Computed values

Crystal  Symmetry  lab value  Functional  Result
NaHoCl4  P2/c  -  r²SCAN+rVV10  calculated density 3.48 g cm⁻³; formation energy with respect to competing phases 6 meV atom⁻¹
K2Tl10U3O15  Cm  -  r2SCAN  calculated density 8.63 g cm⁻³; formation energy with respect to competing phases 21 meV atom⁻¹; cohesive energy 4.64 eV per atom
ScCuSn  F-43m  -  B3LYP  calculated density 6.10 g cm⁻³
LiCaPtBi  F-43m  -  r2SCAN  calculated density 9.19 g cm⁻³; formation energy with respect to competing phases 140 meV atom⁻¹; cohesive energy 3.63 eV per atom; density of states at the Fermi level 0.08 per eV per atom
Th2RuPdPb  Pmc21  -  PBEsol  calculated density 12.71 g cm⁻³; density of states at the Fermi level 0.64 per eV per atom
GdHI  P-6m2  -  r2SCAN  calculated density 7.13 g cm⁻³; formation energy with respect to competing phases 257 meV atom⁻¹; cohesive energy 3.43 eV per atom; density of states at the Fermi level 0.57 per eV per atom
LiTiO(PO4)  P21/c  -  r2SCAN  calculated density 3.13 g cm⁻³; formation energy with respect to competing phases 23 meV atom⁻¹; cohesive energy 5.80 eV per atom
KNi5TlS2  P4/mmm  -  PBE  calculated density 6.83 g cm⁻³; formation energy with respect to competing phases 138 meV atom⁻¹; cohesive energy 3.87 eV per atom; density of states at the Fermi level 1.06 per eV per atom
Cs5GdO4  P21/m  -  r2SCAN  calculated density 5.40 g cm⁻³; formation energy with respect to competing phases 14 meV atom⁻¹; cohesive energy 3.66 eV per atom
Heusler YPd2In  -  -  r2SCAN  calculated density 8.98 g cm⁻³; formation energy with respect to competing phases 12 meV atom⁻¹; cohesive energy 4.55 eV per atom; density of states at the Fermi level 0.47 per eV per atom
wurtzite BP  -  BP (F-43m): cohesive energy 5.04 eV per atom (heats of formation); BP (cubic, F-43m): density 2.9 g/cm³ (298 K)  r²SCAN+rVV10  calculated density 2.98 g cm⁻³; formation energy with respect to competing phases 14 meV atom⁻¹; cohesive energy 5.41 eV per atom
BaBeSiO4  P63  -  r2SCAN  calculated density 4.36 g cm⁻³; formation energy with respect to competing phases -15 meV atom⁻¹; cohesive energy 6.31 eV per atom